{"compound": "alpha-cristobalite SiO2 (101) surface carrying 4.9 × 10¹⁴ single silanols/cm²", "system": "band of the C-C stretch of CH bonded to two C and Ru (mixed with the bend of CH bonded to two C and Ru; the higher in wavenumber of 2 such; 2 modes per cell) at the reacting site before the step O-Ru(C5H5)* + HCOOH → O-Ru(O2CH)* + CpH (earlier: RuCp2 binds at O-H and loses Cp as CpH), cell covering 1.6 square nanometres", "method": "rev-vdW-DF2", "remark": "not checked against measurements", "infrared intensity (per cell, field normal to the surface) [km/mol]": 0.6}